Within HSE06 on r²SCAN geometries (VASP), one Se atom replacing Si at a (6,2) stacking fault (double Shockley type) on the (0001) plane of SiC (P63mc) (4H polytype, Zhdanov numbers counted towards the Si face, charge 0, relative to its cubic site in the bulk) (remark: not checked against measurements; a lower structure may be missing) is found to have a site energy E_site in cubic (ABC) stacking at a distance of 0.9 Å from the central plane of the fault in the anion-face direction of 0.040 eV and an E_site at d = 1.6 Å from the fault center (cation-face side, cubic layer) of 0.026 eV.
Within RPBE on rescaled r²SCAN geometries (VASP), zirconium replacing ruthenium at the intrinsic stacking fault on the (111) plane in Ru (Fm-3m) (relative to its site in the bulk) (remark: not checked against measurements) is found to have a segregation energy in a hexagonally stacked layer 1.1 Å from the fault centre of 0.451 eV, an E_site at d = 3.2 Å from the fault center (cubic layer) of 0.087 eV and an E_site at d = 5.4 Å from the fault center (cubic layer) of -0.080 eV.
Substitutional N solute on the Ge site at a coherent (111) twin boundary in Ge (Fd-3m) (charge +1, relative to its site in the bulk) was studied in r²SCAN (VASP) (remark: not checked against measurements), where its segregation energy in a hexagonally stacked layer 1.2 Å from the fault centre equals -0.017 eV, its E_site at d = 2.1 Å from the fault center (cubic layer) equals -0.033 eV, its E_site at d = 4.5 Å from the fault center (cubic layer) equals 0.012 eV and its E_site at d = 5.3 Å from the fault center (cubic layer) equals -0.007 eV.
Within RPBE on rescaled r²SCAN geometries (VASP), W on Al's site at the antiphase boundary on (111) in Al3Sc (Pm-3m) (with a shift of 1/2[1-10], relative to its site in the bulk) (remark: not checked against measurements) is found to have a segregation energy at a site with 8 aluminum and 4 scandium neighbours, 1.1 Å from the fault centre of -0.016 eV and a segregation energy at a site with 9 aluminum and 3 scandium neighbours, 1.1 Å from the fault centre of -0.830 eV.
Within PBEsol on rescaled r²SCAN geometries (VASP), substitutional Li solute on the Al site at a coherent (111) twin boundary in Al (Fm-3m) (relative to its site in the bulk) (remark: not checked against measurements) is found to have a segregation energy in a hexagonally stacked layer 0.0 Å from the fault centre of 0.040 eV and an E_site at d = 2.3 Å from the fault center (cubic layer) of -0.022 eV.
Within PBEsol on rescaled r²SCAN geometries (VASP), tin replacing gold at the intrinsic stacking fault on the (111) plane in Au (Fm-3m) (relative to its site in the bulk) (remark: not checked against measurements) is found to have a segregation energy in a hexagonally stacked layer 1.2 Å from the fault centre of -0.121 eV and an E_site at d = 3.6 Å from the fault center (cubic layer) of -0.060 eV.
Substitutional Si solute on the As site at a coherent (111) twin boundary in GaAs (F-43m) (a rotation twin, charge -1, relative to its site in the bulk on the polar fault's lower-energy side) was studied in PBEsol on rescaled r²SCAN geometries (VASP) (remark: not checked against measurements; uncertain by about 0.005 eV from the potential step across the fault), where its site energy at 1.2 Å from the fault center toward the cation face (hexagonal stacking) equals 0.020 eV, its site energy E_site in cubic (ABC) stacking at a distance of 2.1 Å from the central plane of the fault in the anion-face direction equals 0.008 eV and its E_site at d = 4.5 Å from the fault center (cation-face side, cubic layer) equals -0.001 eV.
Within HSE06 on r²SCAN geometries (VASP), sulfur replacing antimony at the intrinsic stacking fault on the (111) plane in AlSb (F-43m) (charge +1, relative to its site in the bulk on the polar fault's lower-energy side) (remark: not checked against measurements; uncertain by about 0.005 eV from the potential step across the fault) is found to have a site energy E_site in hexagonal (ABA) stacking at a distance of 0.5 Å from the central plane of the fault in the anion-face direction of 0.004 eV and a site energy at 3.1 Å from the fault center toward the cation face (hexagonal stacking) of 0.003 eV.
Aluminum replacing silicon at the intrinsic stacking fault on the (111) plane in Si (Fd-3m) (charge 0, with its carrier, as in a heavily doped crystal, relative to its site in the bulk) was studied in PBEsol on rescaled r²SCAN geometries (VASP) (remark: not checked against measurements), where its segregation energy in a hexagonally stacked layer 0.4 Å from the fault centre equals -0.126 eV and its segregation energy in a hexagonally stacked layer 2.8 Å from the fault centre equals -0.090 eV.
Within HSE06 on r²SCAN geometries (VASP), tin replacing phosphorus at the intrinsic stacking fault on the (111) plane in InP (F-43m) (charge -1, relative to its site in the bulk on the polar fault's lower-energy side) (remark: not checked against measurements; uncertain by about 0.005 eV from the potential step across the fault) is found to have a site energy E_site in hexagonal (ABA) stacking at a distance of 0.4 Å from the central plane of the fault in the anion-face direction of 0.018 eV, a site energy at 3.0 Å from the fault center toward the cation face (hexagonal stacking) of 0.030 eV and a site energy E_site in cubic (ABC) stacking at a distance of 3.9 Å from the central plane of the fault in the anion-face direction of 0.004 eV.
Antimony replacing aluminum at the intrinsic stacking fault on the (111) plane in AlP (F-43m) (charge 0, relative to its site in the bulk) was studied in HSE06 on r²SCAN geometries (VASP) (remark: not checked against measurements), where its site energy at 0.4 Å from the fault center toward the cation face (hexagonal stacking) equals -0.218 eV and its site energy E_site in hexagonal (ABA) stacking at a distance of 2.8 Å from the central plane of the fault in the anion-face direction equals -0.046 eV.
Within HSE06 on r²SCAN geometries (VASP), P on As's site at the intrinsic stacking fault on (111) in InAs (F-43m) (charge 0, relative to its site in the bulk) (remark: not checked against measurements) is found to have a site energy E_site in hexagonal (ABA) stacking at a distance of 0.4 Å from the central plane of the fault in the anion-face direction of -0.001 eV, a site energy at 3.1 Å from the fault center toward the cation face (hexagonal stacking) of 0.000 eV and a site energy E_site in cubic (ABC) stacking at a distance of 4.0 Å from the central plane of the fault in the anion-face direction of -0.001 eV.
Within r²SCAN (VASP), the P vacancy at the intrinsic stacking fault on (111) in GaP (F-43m) (charge +1, relative to its site in the bulk on the polar fault's lower-energy side) (remark: not checked against measurements; a lower structure may be missing; uncertain by about 0.005 eV from the potential step across the fault) is found to have a site energy E_site in hexagonal (ABA) stacking at a distance of 0.4 Å from the central plane of the fault in the anion-face direction of -0.077 eV, a site energy at 2.8 Å from the fault center toward the cation face (hexagonal stacking) of -0.006 eV, a site energy E_site in cubic (ABC) stacking at a distance of 3.6 Å from the central plane of the fault in the anion-face direction of -0.043 eV, an E_site at d = 5.9 Å from the fault center (cation-face side, cubic layer) of 0.002 eV and a site energy E_site in cubic (ABC) stacking at a distance of 9.9 Å from the central plane of the fault in the anion-face direction of 0.000 eV.
Within PBEsol on rescaled r²SCAN geometries (VASP), germanium replacing carbon at the intrinsic stacking fault on the (111) plane in C (Fd-3m) (charge 0, relative to its site in the bulk) (remark: not checked against measurements) is found to have a segregation energy in a hexagonally stacked layer 0.3 Å from the fault centre of -0.486 eV and a segregation energy in a hexagonally stacked layer 1.8 Å from the fault centre of -0.264 eV.
C on Sb's site at the antiphase boundary on (110) in GaSb (F-43m) (charge -1, relative to its site in the bulk) was studied in PBEsol on rescaled r²SCAN geometries (VASP) (remark: not checked against measurements), where its segregation energy at a site with 3 gallium and 1 antimony neighbours, 1.2 Å from the fault centre equals 0.173 eV and its site energy at 3.2 Å from the fault center with 4 Ga neighbors equals -0.012 eV.
Within RPBE on rescaled r²SCAN geometries (VASP), H interstitial at the (111) intrinsic stacking fault in Ag (Fm-3m) (relative to its lowest site in the bulk) (remark: not checked against measurements) is found to have a site energy at 0.0 Å from the fault center with 6 Ag neighbors of -0.010 eV.
Within r²SCAN (VASP), P on Sb's site at the intrinsic stacking fault on (111) in InSb (F-43m) (charge 0, relative to its site in the bulk) (remark: not checked against measurements) is found to have a site energy E_site in hexagonal (ABA) stacking at a distance of 0.5 Å from the central plane of the fault in the anion-face direction of 0.015 eV, a site energy at 3.3 Å from the fault center toward the cation face (hexagonal stacking) of 0.015 eV, a site energy E_site in cubic (ABC) stacking at a distance of 4.3 Å from the central plane of the fault in the anion-face direction of 0.009 eV and an E_site at d = 7.1 Å from the fault center (cation-face side, cubic layer) of 0.008 eV.
Within PBEsol on rescaled r²SCAN geometries (VASP), substitutional Be solute on the B site at a coherent (111) twin boundary in BAs (F-43m) (a rotation twin, charge -1, relative to its site in the bulk on the polar fault's lower-energy side) (remark: not checked against measurements; uncertain by about 0.005 eV from the potential step across the fault) is found to have a site energy E_site in hexagonal (ABA) stacking at a distance of 1.1 Å from the central plane of the fault in the anion-face direction of -0.011 eV and an E_site at d = 1.7 Å from the fault center (cation-face side, cubic layer) of -0.028 eV.